DFT results

crystal; symmetry; case; method; remark; result
OH-terminated α-cristobalite SiO2(101) with 4.9 OH nm⁻² as single silanols; -; "reaction Si-O-H* + GaMe3 → Si-O-GaMe2* + CH4 (next cycle's ligand exchange; following O-H* + SiCl4 → O-SiCl3* + HCl and then O-SiCl3* + H2O → O-SiCl2(OH)* + HCl and then O-SiCl2(OH)* + H2O → O-SiCl(OH)2* + HCl and then O-SiCl(OH)2* + H2O → O-Si(OH)3* + HCl; the grafted Si is bonded to one O of the surface), lateral cell size 1.63 nm²"; r²SCAN+rVV10; charges from the smooth valence density; "Bader charge of the reacting O atom at the transition state -1.49 e; Bader charge of the reacting H atom at the transition state 0.53 e; Bader charge of the reacting Ga atom at the transition state 1.38 e; Bader charge of the reacting C atom at the transition state -0.44 e"
indium gallium zinc oxide; P2/m; W on the Ga site, Ga and Zn ordered in rows, charge +2, spin 1/2, about Cs symmetry, nucleus: Ga with 4 O at 1.87 to 1.92 Å, 3.26 Å from the atom with the most spin; DD-PBE0 on HSE06 geometries; sensitive to the k-mesh; "quadrupole coupling eQVzz/h of ⁶⁹Ga -11.4 MHz; net spin on the atom (in its Voronoi cell) 0.015 electrons"
β-Si3N4(0001) (NH2: 6.0/nm², NH: 6.0/nm²); -; "reaction N-SiH(NMe2)2* + NH3 + NH3 → N-SiH(NH2)(NMe2)* + HNMe2 + NH3 (co-reactant's ligand exchange; following N-H* + SiH(NMe2)3 → N-SiH(NMe2)2* + HNMe2; the grafted Si is bonded to one NH of the surface), lateral cell size 1.50 nm²"; HSE06-D3(BJ)//r²SCAN+rVV10 with a ωB97M-V cluster correction; not checked against measurements; "co-adsorption energy of both molecules before reaction (negative if bound) -0.66 eV; reaction energy (from the separated reactants to the separated products) 0.27 eV; reaction energy (from the separated reactants to the adsorbed products, before desorption) -0.43 eV; desorption energy of both gaseous products 0.70 eV"
titanium disilicide; Cmcm; Pd on the Si site, most stable of the symmetry-inequivalent sites, chemical-potential limits from the pure elements or the onset of spontaneous vacancies, other compounds neglected; PBEsol on r²SCAN geometries; not checked against measurements; "solution energy (Ti-rich, Pd from bulk Pd) -1.54 eV; solution energy (Si-rich, Pd from bulk Pd) -0.54 eV"
bare α-Al2O3(0001); -; "Cl atom (bonded to Nb; Cl-Nb 2.37 Å) of intact adsorbed NbCl5, coverage 0.73 per nm²"; PBEsol ΔSCF on r²SCAN+rVV10 geometries; "its lab check passed, but had no case like this; at best metastable, as a reacted form is lower; less sure, as electrons probably drifted into a level that the hole pulls down"; core-level Cl 2p3/2 binding energy (from the vacuum level of the adsorbate-free surface, calibrated to one measured line) 203.40 eV
a-InGaZnO (In:Ga:Zn = 2:1:3); -; "O atom (bonded to 3 In and 1 Ga; to 3 In without the defect; 3.11 Å from the defect) at interstitial H (charge -1; as a hydroxyl; nearest metals Zn at 2.5 Å, In at 2.5 Å, Zn at 2.5 Å, Zn at 2.6 Å and In at 2.7 Å)"; DFT (r2SCAN); "such values missed their lab check; a learned potential made the glass; it may ionize in a larger cell; metals trap two of the electrons, and in HSE06 such forms are almost never as stable as charge +1"; "quadrupole coupling C_Q of ¹⁷O -2.18 MHz; field-gradient asymmetry η 0.47"
HfF4(100) slab with one more HfF4 unit; -; reaction HfI* + F* + SiI4(g) → HfI2* + SiFI3(g) at the added Hf atom (originally bonded to 6 F), A = 1.52 nm² per surface cell; ωB97M-V//r²SCAN+rVV10; not checked against measurements; reaction energy of the ligand's uptake -0.18 eV
tungsten monocarbide; P-6m2; Ar bound to the C vacancy, Ar neighbors: 6 W + 8 C, incl. vacancy formation energy, μ(Ar) from Ar(g), μ(C) from elemental C; PBEsol on rescaled r²SCAN geometries; not checked against measurements; "solution energy (without zero-point energy) 10.70 eV; solution energy (with zero-point energy from r2SCAN) 10.77 eV"